Computed values

At the optB88-vdW level, Ti6Ga2O (space group Fm-3m) (remark: doubtful: the gap is so narrow that the bands may be crossed or inverted) shows a calculated E_g (direct) of 0.181 eV.

According to GW (G₀W₀@r2SCAN), mercury aluminum bromide (HgAlBr4) (space group P-1) has a calculated E_g (direct) of 4.466 eV.